DFT results

ZnHg₂CdS₄ (P3m1)
functional: r²SCAN
lowest ω_opt(Γ) (< 0 if imaginary): 20.58 cm^-1

Mg2Pt4B (Cmmm), at 3 GPa
functional: HSE06
cell volume per atom: 14.6 Å^3/atom

SiSn (P-4m2)
functional: r²SCAN
K0: 63 GPa

Co₂WTi₃Ge₃ (Amm2)
functional: SevenNet-l3i5 (machine-learned potential)
cell volume per atom: 14.5 Å^3/atom

Si5Ge4Sn (Imm2), at 6 GPa
functional: HSE06
calculated VBM–CBM gap: 0.55 eV

SrPbCr2O8 (I-4m2)
functional: r²SCAN
C13: 44.16 GPa
C33: 177.9 GPa
C44: 20.33 GPa
Poisson's ratio from the Hill-averaged bulk and shear moduli: 0.379
longitudinal sound velocity vl (polycrystalline): 4.386 km/s
polycrystalline shear wave velocity: 1.935 km/s

Sr2ScBiSn2O9 (Cmmm)
functional: PBEsol
calculated smallest direct gap: 2.437 eV

GaCdPd₁₀As₂ (Pmmm)
functional: PBEsol
ΔHf: -0.45 eV atom⁻¹

In₃S₄ (Fd3̄m), +2% (001) biaxial strain, out-of-plane dimension fixed
functional: AM05
mean density of states in a window of roughly ±0.4 eV centred on EF: 0.343 states/eV per atom

MgPb2Zn3Te6 (Pmm2)
functional: r²SCAN
me*: 0.32 m_0

Sc₄AlN₅ (I4/m)
functional: PET-MAD-S 1.6 (machine-learned potential)
Voigt–Reuss–Hill shear modulus: 166.0 GPa
VRH Young's modulus: 393.4 GPa
C11: 420.7 GPa
C12: 109.4 GPa
C13: 104.1 GPa
C33: 400.0 GPa

Fe₁₇La₂ (R3̄m)
functional: HSE12s
mean density of states in a window of roughly ±0.4 eV centred on EF: 0.415 states/eV per atom
spin polarization near the Fermi level: -47.90 %
largest atomic spin magnetic moment: 3.222 μB